HSE06 gives Al₂CS (space group P3̄m1) a magnetic moment per atom of 0.00 μB per atom.
HSE06 gives Sn₂₄GaCsGe₄Sb₄ (space group F4̄3m) a magnetic moment per atom of 0.00 μB per atom.
HSE06+D3 gives CsAsS (space group C2/m) a magnetic moment per atom of 0.00 μB per atom.
HSE06 gives OsB2 (space group Pnma) a magnetic moment per atom of 0.00 μB per atom.
r²SCAN+rVV10 gives ZrSi (space group F4̄3m) a magnetic moment per atom of 0.00 μB per atom.
r²SCAN predicts that InAgS₂ (space group P4₁2₁2) has a magnetic moment per atom of 0.00 μB per atom.
r²SCAN gives InN (space group Pbca) a magnetic moment per atom of 0.00 μB per atom.
r²SCAN predicts that ZnSb (space group Pnnm) has a magnetic moment per atom of 0.00 μB per atom.
r²SCAN predicts that Be₃CdSe₄ (space group P4̄3m) has a magnetic moment per atom of 0.00 μB per atom.
PBEsol gives BiTa₈Hf₄Sb₂As (space group Pmm2) a magnetic moment per atom of 0.00 μB per atom.
r²SCAN predicts that Zn4In5RhV2O18 (space group C2/m) has a magnetic moment per atom of 0.00 μB per atom.
r²SCAN predicts that Ga₂Y₃Ge₂ (space group Immm) has a magnetic moment per atom of 0.00 μB per atom.
r²SCAN predicts that BeSiSe₃ (space group Cm) has a magnetic moment per atom of 0.00 μB per atom.
r²SCAN gives SrPo₃ (space group C2/m) a magnetic moment per atom of 0.00 μB per atom.
r²SCAN gives GaRbP₂ (space group P2₁) a magnetic moment per atom of 0.00 μB per atom.
HSE06 predicts that TaLuPb₂O₆ (space group R3) has a magnetic moment per atom of 0.00 μB per atom.
r²SCAN gives ScSbO₄ (space group Pnc2) a magnetic moment per atom of 0.00 μB per atom.
r²SCANh predicts that CdGaAlSiAs4 (space group Pc) has a magnetic moment per atom of 0.00 μB per atom.
r²SCAN+rVV10 predicts that MgSnSb2 (space group I-42d) has a magnetic moment per atom of 0.00 μB per atom.
r²SCAN predicts that WSc₂N₄ (space group Fd3̄m) has a magnetic moment per atom of 0.00 μB per atom.
r²SCAN gives KMnSe2 (space group R-3m) a magnetic moment per atom of 0.00 μB per atom.
HSE06 gives CsInSeO₃Br₂ (space group P1̄) a magnetic moment per atom of 0.00 μB per atom.
rev-vdW-DF2 gives AuGe₂ (space group Pbca) a magnetic moment per atom of 0.00 μB per atom.
r²SCAN gives Cd₂SeS (space group P4̄m2) a magnetic moment per atom of 0.00 μB per atom.
HSE06 gives MgSi10C10 (space group P3m1) a magnetic moment per atom of 0.00 μB per atom.
HSE06 predicts that dolomite-type MgSnB₂O₆ has a magnetic moment per atom of 0.00 μB per atom.
r²SCAN predicts that PbCaS₂ (space group I4₁/amd) has a magnetic moment per atom of 0.00 μB per atom.
MS2 predicts that Ca3PrGe4 (space group Pmm2) (remark: 4f moments left out) has a magnetic moment per atom of 0.00 μB per atom.
r²SCAN+rVV10 gives TiCu₂Te₃ (space group C222) a magnetic moment per atom of 0.00 μB per atom.
r²SCAN predicts that Nb₂HgO₆ (space group Pbcn) has a magnetic moment per atom of 0.00 μB per atom.
r²SCAN predicts that Ba₃Li₂Te₂F₄ (space group I4/mmm) has a magnetic moment per atom of 0.00 μB per atom.
r²SCAN gives HfNiGa (space group P-62m) a magnetic moment per atom of 0.00 μB per atom.